{"compound": "Eu6SeO12", "space_group": "R-3", "method": "r2SCAN", "net spin moment [μ_B/atom]": 1.9}
{"compound": "HfNiSb", "space_group": "F-43m", "method": "r2SCAN", "position of the reflectivity dip [nm]": 720, "reflectance at the dip minimum [%]": 27}
{"compound": "GdCl2", "space_group": "R3m", "method": "r²SCAN+rVV10", "net spin moment [μ_B/atom]": 2.7}
{"compound": "PdAu2", "space_group": "R-3m", "method": "HSE06", "theoretical bandgap [eV]": 0.0}